Within r2SCAN+U shifted to the HSE06 gap, Ca2CrVO7 (Cm) is found to have a refractive index in the long-wavelength limit of 1.92, an ε∞ of 3.70, an optical constant n at 589 nm of 1.98, a birefringence in the long-wavelength limit of 0.082, a birefringence at a wavelength of 589 nm of 0.088 and a direct absorption onset at α = 1 μm⁻¹ of 3.72 eV.

Within r2SCAN shifted to the HSE06 gap, NbO2 (P21/c) is found to have a refractive index in the long-wavelength limit of 3.03, an ε∞ of 9.19, an optical constant n at 589 nm of 3.32, a birefringence in the long-wavelength limit of 0.307, a birefringence at a wavelength of 589 nm of 0.494 and a direct absorption onset at α = 1 μm⁻¹ of 1.58 eV. Experiment gives NbO2 (low-temperature tetragonal, I41/a) an electronic permittivity of 7.4 (along c, 298 K, IR reflectance oscillator fit).

Within r2SCAN shifted to the HSE06 gap, Zn3O(SO4)2 (P21/m) is found to have a refractive index in the long-wavelength limit of 1.65, an ε∞ of 2.72, an optical constant n at 589 nm of 1.66, a birefringence in the long-wavelength limit of 0.001, a birefringence at a wavelength of 589 nm of 0.001 and an Abbe number of 70.

Within r2SCAN+rVV10 shifted to the HSE06 gap, NaTcCl4 (P-1) is found to have a refractive index in the long-wavelength limit of 2.08, an ε∞ of 4.33, an optical constant n at 589 nm of 2.20, a birefringence in the long-wavelength limit of 0.091, a birefringence at a wavelength of 589 nm of 0.126 and an Abbe number of 10.

Within r2SCAN shifted to the HSE06 gap+SOC, Cs3At2Br (P-3m1) is found to have a refractive index in the long-wavelength limit of 1.75, an ε∞ of 3.08, an optical constant n at 589 nm of 1.81, a birefringence in the long-wavelength limit of 0.006, a birefringence at a wavelength of 589 nm of 0.006 and an Abbe number of 18.

Within r2SCAN shifted to the HSE06 gap, Rb3HgF6 (P21/c) is found to have a refractive index in the long-wavelength limit of 1.57, an ε∞ of 2.48, an optical constant n at 589 nm of 1.66, a birefringence in the long-wavelength limit of 0.086, a birefringence at a wavelength of 589 nm of 0.107 and a direct absorption onset at α = 1 μm⁻¹ of 1.58 eV.

Within r2SCAN+rVV10 shifted to the HSE06 gap, C13H11BrN2O3S (P21) is found to have a refractive index in the long-wavelength limit of 1.93, an ε∞ of 3.73, an optical constant n at 589 nm of 2.07, a birefringence in the long-wavelength limit of 0.151, a birefringence at a wavelength of 589 nm of 0.214 and an Abbe number of 5.9.

Within r2SCAN+rVV10 shifted to the HSE06 gap, CsBaLaCl6 (P-31c) is found to have a refractive index in the long-wavelength limit of 1.59, an ε∞ of 2.52, an optical constant n at 589 nm of 1.61, a birefringence in the long-wavelength limit of 0.027, a birefringence at a wavelength of 589 nm of 0.029 and an Abbe number of 47.

CsNa2AgCl4 (Cmcm) was studied in r2SCAN+rVV10 shifted to the HSE06 gap, where its refractive index in the long-wavelength limit equals 1.67, its ε∞ equals 2.80, its optical constant n at 589 nm equals 1.70, its birefringence in the long-wavelength limit equals 0.013, its birefringence at a wavelength of 589 nm equals 0.014 and its Abbe number equals 41.

KIn2PuCl6 (R3) was studied in r2SCAN+rVV10 shifted to the HSE06 gap, where its refractive index in the long-wavelength limit equals 1.78, its ε∞ equals 3.16, its optical constant n at 589 nm equals 1.81, its birefringence in the long-wavelength limit equals 0.015, its birefringence at a wavelength of 589 nm equals 0.016 and its Abbe number equals 34.

Li4ZnReO6 (C2) was studied in r2SCAN shifted to the HSE06 gap, where its refractive index in the long-wavelength limit equals 2.46, its ε∞ equals 6.03, its birefringence in the long-wavelength limit equals 0.699, its birefringence at a wavelength of 589 nm equals 2.099, its direct absorption onset at α = 1 μm⁻¹ equals 1.66 eV and its computed energy difference ΔE (absorption onset minus band gap) equals 0.04 eV.

Mg2C3 (C2/m) was studied in r2SCAN shifted to the HSE06 gap, where its refractive index in the long-wavelength limit equals 2.62, its ε∞ equals 6.88, its optical constant n at 589 nm equals 2.84, its birefringence in the long-wavelength limit equals 1.116, its birefringence at a wavelength of 589 nm equals 1.396 and its direct absorption onset at α = 1 μm⁻¹ equals 3.11 eV.